compound	case	theory	result
the transition state of the gas-phase ligand exchange WOF4 + SiH2I2 → WOF3I + SiH2FI	singlet path	ωB97X-D3(BJ)	W-F distance (breaking bond) 2.22 Å; breaking-bond W-F MBO 0.27; Si-I distance (breaking bond) 2.72 Å; breaking-bond Si-I MBO 0.62; length of the forming W–I bond 2.73 Å; Mayer bond order of the forming W-I bond 0.74
the reactant complex of the gas-phase ligand exchange W(CH3)2F4 + Al(CH3)3 → W(CH3)3F3 + Al(CH3)2F	singlet	ωB97X-D3(BJ)	scissile W–F bond distance 2.00 Å; MBO of the W–F bond that breaks in the reaction 0.59; scissile Al–C bond distance 1.98 Å; MBO of the Al–C bond that breaks in the reaction 1.01; W–C distance (bond formed in the reaction) 3.90 Å; Mayer bond order of the new W–C bond made by the reaction 0.04